Computed values

| Compound | System | Functional | Remark | Log10 of the uptake rate on W(110) over that on Si3N4 (250 °C) | Log10 of the uptake rate on W(110) over that on Si3N4 (400 °C) |
|---|---|---|---|---|---|
| uncovered W(110) vs. NH2/NH-terminated amorphous Si3N4 (4.3 and 4.3 per nm² respectively) | initial uptake of MoCl5 after the inhibitor aniline (100 Pa; a full layer wherever it stays), precursor gas at 10 Pa | transition-state theory on rev-vdW-DF2//r²SCAN+rVV10 (no better than guessing on published processes) | this method missed its lab check on sticking probabilities; first steps on ideal surfaces, not a film's selectivity; one patch of a glass that a learned potential made; the slab has a lower form; this approach missed its lab check on selectivity; uptake on Si3N4 may be too high; uptake on W(110) may be too high | 0.0 | 0.5 |